Calculated properties

the second transition state in the aqueous oxidation of the Ge-Si bond of GeH(GeH3)2-SiH3 (a cluster model of SiGe) by HO2⁻, 3 further explicit waters, etchant at 1 mol/L, multistep oxidation; at this point: Ge-Si breaks; ωB97M-V/SMD//B3LYP-D4; Ge-Si Wiberg bond order (bond to the leaving group) 0.44; intrinsic atomic orbital charge on the central Ge -0.20 e